DFT results

According to ωB97M-V/SMD//B3LYP-D4, Ge–Si bond oxidation in GeH2(SiH3)-SiH3 (SiGe cluster model) by aqueous HOCl (3 additional explicit water molecules, 1 M etchant, single-step oxidation) (remark: this method missed its lab check) has an electronic energy of the reactant complex relative to the separated reactants of -21.0 kJ/mol, an electronic energy of the transition state relative to the separated reactants (Ge-O forms, Si-O forms, Ge-Si breaks, O-Cl breaks and H transfer) of 48.3 kJ/mol and an electronic energy of the product complex relative to the separated reactants of -394.1 kJ/mol.

At the B2GP-PLYP-D3(BJ)//ωB97X-D3(BJ) level, the gas-phase dissociation MgCl(OiPr) → MgCl + OiPr (remark: not checked against measurements) shows a bond dissociation energy at 0 K of 4.11 eV.